Compound, Space group, Theory, Result
monoclinic LiSb3O8, "P2_1/c, monoclinic", r2SCAN, electron density-of-states effective mass 0.33 m_0; valence-band DOS effective mass 15.35 m_0; smallest splitting between the lowest and next conduction bands near the conduction band minimum 0.91 eV; electron effective mass in the lightest direction 0.32 m_0; heaviest principal electron mass 0.35 m_0; energy separation between the CBM and the opposite-spin conduction band edge 0.00 eV
tetragonal GeTa8TeO25, "I-4, tetragonal", "a calculation of effective masses (r²SCAN on HSE06's structure, without spin-orbit coupling)", electron density-of-states effective mass 3.42 m_0; valence-band DOS effective mass 4.66 m_0; average effective mass of holes 4.53 m_0; smallest splitting between the lowest and next conduction bands near the conduction band minimum 0.93 eV; electron effective mass in the lightest direction 0.76 m_0; heaviest principal electron mass 32.97 m_0